Calculated properties

DFT-r2SCAN predicts that hexagonal MoP in No. 187 (WC prototype, fully relaxed shear in the (10-10)[-12-10] slip system) has a min. Mo-P distance at max. stress (neighbors defined at zero strain) of 2.4 angstrom and a max. Mo-P interatomic distance at max. stress (zero-strain neighbor list) of 2.52 angstrom.

HSE06 on r2SCAN geometries predicts that Al on In's site at the P core of the 90° Shockley partial in cubic InP in No. 216 (Burgers vector 1/6⟨112⟩, line along ⟨110⟩, glide plane (111), core structure: glide set, with the double-period reconstruction, one defect per 16.7 Å of line) (remark: the same calculation in r2SCAN missed its lab check in Si) has a binding energy to the dislocation (positive = attractive) at a Fermi level 0.55 eV above the VBM of 0.20 eV and a binding energy to the dislocation (positive = attractive) at a Fermi level 1.35 eV above the VBM of 0.20 eV.

RPBE on r2SCAN geometries predicts that dissolved Ir in tetragonal Ru<sub>2</sub>Al<sub>3</sub> in No. 139 (Δμ<sub>i</sub> ≤ 0 and vacancy E<sub>f</sub> ≥ 0 as the only bounds on the rich limits, no limits from other compounds) (remark: the same calculation in r2SCAN missed its lab check; this route is in doubt) has an equilibrium E<sub>a</sub> for Al-vacancy-assisted diffusion from the ground-state site, Ru-rich of 3.71 eV and an activation energy for Al-vacancy-mediated diffusion at equilibrium under Al-rich conditions, referenced to the most stable site of 7.64 eV.

LAK on r2SCAN geometries predicts that an O atom (bonded to 4 Zn at 1.94 to 1.99 Å) in amorphous In-Zn oxide (In:Zn = 1:2) (defect-free, quenched sample 5) (remark: such values missed their lab check; a learned potential made the glass) has a ¹⁷O quadrupole coupling C_Q (eQV_zz/h) of 1.60 MHz.

harmonic transition-state theory on optB88-vdW//rev-vdW-DF2 gives RhCl(PF3)2* → Rh(PF3)2* + Cl* on Rh(111) precovered with 10.2 O/nm² (in-plane cell area 1.57 nm²) (remark: the same calculation in rev-vdW-DF2 missed its lab check on clean surfaces' barriers; the barrier may be too high, as the path starts above the reactants' lowest state; may be too fast, as any rise to the separated fragments isn't counted) a log10 of the forward rate coefficient in s⁻¹ at 200 °C of 4.4, a log10 of the forward rate coefficient in s⁻¹ at 300 °C of 5.9, a log10 of the forward rate coefficient in s⁻¹ at 400 °C of 7.0 and a log10 γ (reaction probability per gas-phase collision with the surface, no blocking by the layer, 300 °C) of 0.0.

DFT-HSE06 predicts that Cd on Hf's site in HfZrO4 in Cmmm (with the pure elements as reservoirs) (remark: a hybrid suits this metal reservoir poorly; not checked against measurements) has a formation energy with the Fermi level at midgap of 7.86 eV, a q minimizing the formation energy E<sub>f</sub>(q) at E<sub>F</sub> = E<sub>g</sub>/2 above the VBM of -2 e, a formation energy at the VBM for charge state +2 of 10.40 eV, a formation energy at the VBM for charge state +1 of 10.97 eV and a formation energy at the VBM for charge state -2 of 13.22 eV.

r2SCAN+rVV10 gives a gain peak (mostly the C-H stretch of CH3 bonded to N; the lower in wavenumber of 2 such) in the infrared difference spectrum (after less before, reacting groups only, field normal to the surface, 20 cm-1 line width) of the step SiMe3(NMe2) → SiMe3* + NMe2* on O/W(110) (2×1), 0.5 ML in threefold hollow sites (computational cell 1.1 nm² in area) (remark: such values missed their lab check in r2SCAN+rVV10; the product may have lower forms) a harmonic frequency of 2785 cm^-1.

LAK on r2SCAN geometries predicts that a Zn atom (bonded to 4 O at 1.93 to 1.98 Å) in a-In–Ga–Zn–O with cation ratio In:Ga:Zn = 5:1:6 (defect-free, melt-quenched sample 7) (remark: such values missed their lab check; a learned potential made the glass) has a C_Q(⁶⁷Zn) of 17.5 MHz.

harmonic transition-state theory on rev-vdW-DF2 gives CH<sub>2</sub>NH(a) → CHNH(a) + H(a) on RuAl(110)-Al/Ru (remark: this method missed its lab check on barriers) a log10 of the forward rate coefficient in s⁻¹ at 200 °C of 13.0, a log10 of the forward rate coefficient in s⁻¹ at 300 °C of 13.1, a log10 of the forward rate coefficient in s⁻¹ at 400 °C of 13.1, a log10 of the reverse rate constant in s⁻¹ at 300 °C, per site at unit coverages of 7.6 and a log₁₀ of the surface reaction probability per collision from the gas phase at 300 °C of 0.0.

DFT-r2SCAN predicts that Ar trapped at a vacancy of Os in cubic OsAl in No. 221 (remark: not checked against measurements; the small cell strains the interstitial, raising its energy) has a log10 of the vacancy concentration per host atom required to trap 50% of the Ar at 100 °C of -88.5, a log10 of the vacancy concentration per host atom required to trap 50% of the Ar at 400 °C of -49.0 and a log10 of the vacancy concentration per host atom required to trap 50% of the Ar at 800 °C of -30.7.

DFT-HSE06 gives germanium hopping between interstitial positions in rhombohedral LaAlO<sub>3</sub> (path: the lowest for long-range travel along one line, charge +4) (remark: not checked against measurements) an activation energy for migration of 1.49 eV.

DFT-r2SCAN gives an H atom (of a hydroxyl; nearest O at 0.968 and 2.57 Å; its O has Zn at 2.02 Å (which has 4 O), In at 2.31 Å (6 O), In at 2.33 Å (6 O)) at an O vacancy holding two H (charge +2; as one H on metal and a hydroxyl; the missing O was bonded to 2 Ga and 1 Zn; nearest metals Ga at 1.8 Å, Zn at 1.9 Å, Ga at 2.8 Å, Ga at 3.2 Å and In at 3.5 Å) in amorphous In-Ga-Zn oxide (In:Ga:Zn = 10:1:1) (remark: such values missed their lab check, which had only other elements; a learned potential made the glass) a C_Q (e²qQ/h) of ²H of 0.297 MHz and an EFG tensor asymmetry of 0.02.

DFT-HSE06 gives Ba on Hf's site next to Zr on Hf's site in monoclinic HfO2 in P21/c (charge -1, spin 1/2, about C1 symmetry, nucleus: O with 3 Hf at 2.05 to 2.12 Å, 2.66 Å from the atom with the most spin) (remark: this charge is never the stable one) a ¹⁷O Fermi contact term of -5.99 MHz, a ¹⁷O dipolar hyperfine coupling T (A∥ = a<sub>iso</sub> + 2T) of -4.01 MHz, a ¹⁷O C<sub>Q</sub> of -0.72 MHz, an asymmetry parameter of the electric-field-gradient (EFG) tensor of 0.82, a ∫(ρ↑ − ρ↓) dV over the atom's Voronoi cell of 0.022 electrons and a s-orbital spin population in the atom's PAW sphere of 0.001 electrons.

DFT-HSE06 predicts that a molybdenum substitutional on aluminum in AlN (charge +1, spin 1, about C3v symmetry, nucleus: Al with 4 N at 1.89 to 1.91 Å, 3.22 Å from the atom with the most spin, mean of 3 alike) (remark: the isotropic part lacks core polarization) has a principal ²⁷Al hyperfine coupling of smallest magnitude of 6.64 MHz, a ²⁷Al principal hyperfine constant A<sub>ii</sub> (middle in magnitude) of 6.91 MHz and an aluminum-27 A-tensor principal value with the largest magnitude of 9.67 MHz.

RPBE//rev-vdW-DF2 gives CH<sub>3</sub>C(CH)O* dissociation to CH<sub>3</sub>CCH* + O* at the (100) surface of iridium a forward activation barrier from the adsorbed reactant of 0.98 eV.

r2SCAN+rVV10 predicts that Co on Zr's site in free-standing monolayer 1T-ZrSe2 (remark: depends on the cell's size; a carrier spreads over the cell; not checked against measurements) has a formation energy when neutral (from hcp Co and hcp Zr) of 5.15 eV.

DFT-PBEsol predicts that the band of the In-O stretch of OH bonded to Ga and In (mixed with the Ga-O stretch of OH bonded to Ga and In; one mode per cell) at the reacting site after the step O-H* + AlMe3 → O-AlMe2* + CH4 on amorphous InGaZnO<sub>4</sub> slab bearing 6.9 OH per square nanometer of surface (computational cell 1.2 nm² in area) (remark: not checked against measurements; one small patch, and a learned potential made the glass; the product may have lower forms; less sure, as it couples to atoms that were held; rough, from few k-points) has a sum of the two in-plane components of the infrared intensity per cell of 200 km/mol.

DFT-r2SCAN predicts that vacancy-mediated migration of iridium in cubic RuTi in No. 221 (occupying the Ru lattice site, associated with a missing Ru atom) has a q<sub>Bader</sub>(Ir) at the transition state of -1.31 e, a magnetic moment of Ir at the transition state of 0.06 Bohr magnetons, a transition-state relaxation volume of 0.7 Å^3, a minimum Ir-Ti distance at the transition state of 2.42 angstrom and a minimum Ir-Ru distance at the transition state of 2.69 angstrom.

rev-vdW-DF2//r2SCAN+rVV10 predicts that HCHO adsorbed on bare monoclinic ZrO2(-111) (coverage 0.75 per nm², intact) (remark: a bond of the surface opens) has an adsorption energy (negative if bound) of -1.61 eV.

LAK on r2SCAN geometries predicts that an O atom (bonded to 1 In and 3 Zn at 1.96 to 2.11 Å) in amorphous In-Zn oxide (In:Zn = 1:5) (defect-free, quenched sample 3) (remark: such values missed their lab check; a learned potential made the glass) has a ¹⁷O quadrupole coupling C_Q (eQV_zz/h) of -2.52 MHz.

TASK gives V_N near the HfO<sub>2</sub>/GaN(0001) interface (0.9-Å depth in GaN relative to interface 2, (000-1) (N-polar) GaN face adjoining HfO<sub>2</sub>, bonded to 3 Ga plus 1 Hf atoms) (remark: one site in one model; a metastable level in HSE06; the defect moves or rebonds away from this site; includes a wider rearrangement of the stack; the same calculation in HSE06 missed its lab check) a defect transition level (+3/+2) above E<sub>V</sub> of GaN of 2.65 eV and a defect transition level (+2/+1) above E<sub>V</sub> of GaN of 2.92 eV.

DD-r2SCAN gives the gallium vacancy adjacent to a hafnium substitutional on gallium in β-Ga<sub>2</sub>O<sub>3</sub> (at Ga sites with 4 O neighbors (average 1.84 Å) and 4 O neighbors (average 1.84 Å), spin moment 1 μB in the -1 charge state and 0 μB in the -2 charge state, with the -1 charge state in a metastable structure) (remark: it has rearranged away from the named sites; one charge is never the lowest (negative U); the host also self-traps holes; such barriers missed their lab check, and real ones can be far lower) a Marcus activation energy for hole capture by the defect in charge state -2 of 0.14 eV.

RPBE ΔSCF on r2SCAN+rVV10 geometries gives a C atom (bonded to H and 2 C, and to Ti of the surface) of intact adsorbed RuCp2 on bare C54-TiSi2(001) (coverage 0.64 per nm²) (remark: not checked against measurements; the thin slab distorts; the surface is metastable, as it has a lower form; partly dissociated, with a bond stretched by over 18%; a bond of the surface opens) a work-function-corrected C 1s BE shift (adsorbate-free surface Φ added) relative to C bonded to H, 2 C and Ru in gas-phase Ru(C5H5)2 of -2.67 eV.

ωB97M-V//ωB97X-D3(BJ) predicts that the gas-phase oxidative addition Ir(EtCp)(CO) + H2O → IrH(EtCp)(OH)(CO) (remark: this method missed its lab check on activation energies; strong spin-orbit coupling is left out) has an activation enthalpy at 298 K relative to the separated reactants on the singlet surface of -29.3 kJ mol⁻¹.